| formula | space group | functional | remark | result |
|---|---|---|---|---|
| Al3PAs2 | #44 | DFT-PBEsol | - | longitudinal speed of sound in a polycrystal 6.349 km/s; transverse speed of sound in a polycrystal 3.551 km/s; elastic Debye temperature 419.2 K |
| Y2Rh2Cu | #71 | DFT-PBEsol | without LO-TO splitting | highest zone-center phonon 230 cm-1 |